Computed values

compound  symmetry  case  theory  remark  ΔEf [eV]
Nb13W3  Amm2  neutral Nb vacancy (site 2 of 7), 32-atom cell, Nb-rich  HSE06  doubtful: it includes the strain energy of another functional's geometry  3.12
tetragonal ordered In0.5Ga0.5As  I-42m  neutral vacant arsenic site (next to 1 Ga and 3 In), relative to the pure elements, supercell of 32 atoms  rev-vdW-DF2  doubtful: it includes the strain energy of another functional's geometry  1.80
cubic LaYAuZn  F-43m  neutral lanthanum on the gold site, relative to the pure elements, supercell of 32 atoms  optPBE-vdW  -  2.50
trigonal IrPd2Te6  P-31m  neutral vacant palladium site, relative to the pure elements, supercell of 27 atoms  r2SCAN  -  1.49
Ag8Cu  P-31m  neutral Cu-on-Ag antisite (next to 9 Ag and 3 Cu), 27-atom cell, Cu-rich  r2SCAN  -  0.42
tetragonal CaNiSb2  P4/nmm  neutral vacant calcium site, relative to the pure elements, supercell of 32 atoms  r2SCAN  -  3.35
triclinic Hg10SSeTe8  P1  neutral vacant mercury site (site 2 of 10), relative to the pure elements, supercell of 40 atoms  r2SCAN  doubtful  1.53
monoclinic Si6GeSn5  Cm  neutral germanium on the tin site (site 3 of 5), relative to the pure elements, supercell of 36 atoms  PBEsol  -  -0.18
rhombohedral Hf2Mn3Fe  R-3m  neutral hafnium on the iron site, relative to the pure elements, supercell of 24 atoms  MACE-MPA-0 (machine-learned potential)  -  1.92
rhombohedral Y3Rh2  R-3  neutral interstitial hydrogen, relative to the pure elements, supercell of 30 atoms  SevenNet-l3i5 (machine-learned potential)  -  -0.73
rhombohedral Sr3Gd4O9  R3  neutral vacant gadolinium site (site 2 of 4), relative to the pure elements, supercell of 32 atoms  r2SCAN  doubtful: it includes the strain energy of another functional's geometry  11.78
rhombohedral CsScS2  R3m  neutral vacant sulfur site (site 2 of 2), relative to the pure elements, supercell of 28 atoms  r2SCAN+rVV10  -  4.90
rhombohedral La3Pt2  R-3  neutral vacant lanthanum site (10-fold site), 30-atom cell, La-rich growth conditions  r2SCAN  doubtful: a label or description may not fit the structure that was computed  0.69
tetragonal Zr3Ge2  P4/mbm  neutral vacant zirconium site (4-fold site), 30-atom cell, Zr-rich growth conditions  HSE06  doubtful: it includes the strain energy of another functional's geometry  3.35
Hf3ZrTiN5  R3m  neutral N vacancy (site 2 of 5), 40-atom cell, from the pure elements  r2SCAN+SOC  doubtful: it includes the strain energy of another functional's geometry  3.53
cubic TiCo4Cu  F-43m  neutral vacant copper site, relative to the pure elements, supercell of 24 atoms  r2SCAN+rVV10  doubtful  2.00
orthorhombic LaOs2B2  Fddd  neutral vacant boron site, relative to the pure elements, supercell of 30 atoms  MACE-MPA-0 (machine-learned potential)  -  2.69
Ga6P4AsSb  Pm  neutral P vacancy (site 4 of 4), 24-atom cell, from the pure elements  LDA  doubtful: it includes the strain energy of another functional's geometry  3.02
trigonal MgTa3Fe8  P3m1  neutral vacant iron site (site 2 of 4), relative to the pure elements, supercell of 36 atoms  r2SCAN  -  2.12
tetragonal Cu2AsO4  I41/amd  neutral vacant copper site, relative to the pure elements, supercell of 28 atoms  HSE06  doubtful: it includes the strain energy of another functional's geometry  -0.85
GeSiC  P1  neutral Si-on-Ge antisite (site 4 of 4), 48-atom cell, from the pure elements  r2SCAN  -  -0.57
Sr4Zn  I4/mmm  neutral Sr vacancy (13-fold site), 25-atom cell, Zn-rich  r2SCAN  -  1.13
cubic WPdNi4  F-43m  neutral nickel on the palladium site, relative to the pure elements, supercell of 24 atoms  SevenNet-l3i5 (machine-learned potential)  -  0.32
Ti2MoAu  Fm-3m  neutral Au vacancy, 32-atom cell, from the pure elements  HSE06  doubtful: it includes the strain energy of another functional's geometry  2.48
orthorhombic Fe5Pt2Ni  Pbam  neutral vacant iron site (site 3 of 3), relative to the pure elements, supercell of 32 atoms  HSE06  doubtful: it includes the strain energy of another functional's geometry  1.70
orthorhombic Al6As5Sb  Pmm2  neutral interstitial antimony, relative to the pure elements, supercell of 48 atoms  LDA  doubtful: it includes the strain energy of another functional's geometry  3.42
tetragonal Sr3Ta2O7  I4/mmm  neutral vacant tantalum site, relative to the pure elements, supercell of 24 atoms  PBEsol  -  4.40
tetragonal NbVB  I4/mmm  neutral vacant niobium site, relative to the pure elements, supercell of 30 atoms  r2SCAN  -  5.96
TiPt4Se10  P-3m1  neutral Pt interstitial, 45-atom cell, from the pure elements  HSE06+D3(BJ)  doubtful: it includes the strain energy of another functional's geometry  0.49
trigonal Rb2LiTiCl6  P-3m1  neutral interstitial titanium, relative to the pure elements, supercell of 30 atoms  r2SCAN+D3(BJ)  doubtful: it includes the strain energy of another functional's geometry  1.32
MgCdZn2Se4  Pmm2  neutral Se interstitial, 32-atom cell, from the pure elements  MACE-MPA-0 (machine-learned potential)  -  1.33
monoclinic WMo3Se7Te  Pm  neutral interstitial hydrogen, relative to the pure elements, supercell of 24 atoms  rVV10  -  0.92